First-principles data

* Cd3(C4O4)2(OH)2 in C2/m: r2SCAN+rVV10 electrons per atom (filled shells, Cd 4d) 9.9, band centre from the valence band top (filled shells, Cd 4d) -7.26 eV, electrons per atom (filled shells, H 1s) 0.3, band centre from the valence band top (filled shells, H 1s) -6.75 eV, electrons per atom (filled shells, C 2p) 2.2, band centre from the valence band top (filled shells, C 2p) -6.24 eV
* C10H10K2O8S2 in P21/c: r2SCAN+rVV10 electrons per atom (filled shells, K 3p) 6.0, band centre from the valence band top (filled shells, K 3p) -11.70 eV, electrons per atom (filled shells, H 1s) 0.6, band centre from the valence band top (filled shells, H 1s) -6.13 eV, electrons per atom (filled shells, C 2p) 2.9, band centre from the valence band top (filled shells, C 2p) -4.65 eV
* LaMo6Te8 in R-3: r2SCAN+rVV10 electrons per atom (filled shells, La 5d) 1.9, electrons per atom (filled shells, La 4f) 0.2, band centre from the Fermi level (filled shells, La 4f) -1.93 eV, electrons per atom (filled shells, Mo 4d) 5.3, band centre from the Fermi level (filled shells, Mo 4d) -2.43 eV, electrons per atom (filled shells, Te 5s) 1.7
* MgZn5Ga2 in Immm: r2SCAN electrons per atom (filled shells, Zn 3d) 10, band centre from the Fermi level (filled shells, Zn 3d) -7.75 eV, electrons per atom (filled shells, Ga 4s) 1.6, band centre from the Fermi level (filled shells, Ga 4s) -6.81 eV, electrons per atom (filled shells, Ga 4p) 3.5, band centre from the Fermi level (filled shells, Ga 4p) -3.27 eV
* MgPt6B3 in Cm: r2SCAN electrons per atom (filled shells, Pt 5d) 8.9, band centre from the Fermi level (filled shells, Pt 5d) -4.07 eV, electrons per atom (filled shells, B 2p) 2.5, band centre from the Fermi level (filled shells, B 2p) -5.38 eV
* Cs2Cu2HgCl6 in C2/m: r2SCAN+rVV10 electrons per atom (filled shells, Cs 5p) 6.0, band centre from the valence band top (filled shells, Cs 5p) -7.92 eV, electrons per atom (filled shells, Cu 3d) 9.8, band centre from the valence band top (filled shells, Cu 3d) -1.10 eV, electrons per atom (filled shells, Hg 5d) 10, band centre from the valence band top (filled shells, Hg 5d) -6.69 eV
* Zr5Zn in Cmmm: r2SCAN electrons per atom (filled shells, Zr 4d) 3.2, band centre from the Fermi level (filled shells, Zr 4d) -1.35 eV, electrons per atom (filled shells, Zn 3d) 9.9, band centre from the Fermi level (filled shells, Zn 3d) -6.81 eV
* C18H24MgN2O10 in P-1: r2SCAN+rVV10 electrons per atom (filled shells, N 2p) 3.7, band centre from the valence band top (filled shells, N 2p) -6.00 eV, electrons per atom (filled shells, H 1s) 0.6, band centre from the valence band top (filled shells, H 1s) -6.07 eV, electrons per atom (filled shells, C 2p) 2.7, band centre from the valence band top (filled shells, C 2p) -4.91 eV
* ZnAlSn in P4/nmm: r2SCAN electrons per atom (filled shells, Zn 3d) 9.9, band centre from the Fermi level (filled shells, Zn 3d) -8.01 eV, electrons per atom (filled shells, Al 3p) 2.4, band centre from the Fermi level (filled shells, Al 3p) -4.59 eV, electrons per atom (filled shells, Sn 5s) 1.7, band centre from the Fermi level (filled shells, Sn 5s) -6.76 eV
* C38H22Br2N2O6Zn in P-1: r2SCAN+rVV10 electrons per atom (filled shells, C 2p) 2.7, band centre from the valence band top (filled shells, C 2p) -5.16 eV, electrons per atom (filled shells, O 2p) 4.7, band centre from the valence band top (filled shells, O 2p) -3.66 eV, electrons per atom (filled shells, Br 4p) 5.0, band centre from the valence band top (filled shells, Br 4p) -2.67 eV
* La2Ni4PdAs3 in P-4m2: r2SCAN electrons per atom (filled shells, Pd 4d) 9.3, band centre from the Fermi level (filled shells, Pd 4d) -3.07 eV, electrons per atom (filled shells, As 4s) 1.5, band centre from the Fermi level (filled shells, As 4s) -11.68 eV, electrons per atom (filled shells, As 4p) 3.8, band centre from the Fermi level (filled shells, As 4p) -4.03 eV
* Rb2LiUTe4 in P2/m: r2SCAN+rVV10 electrons per atom (filled shells, Rb 4p) 6.0, band centre from the valence band top (filled shells, Rb 4p) -11.14 eV, electrons per atom (filled shells, U 6d) 2.6, electrons per atom (filled shells, U 5f) 2.9, band centre from the valence band top (filled shells, U 5f) -0.77 eV, electrons per atom (filled shells, Te 5s) 1.7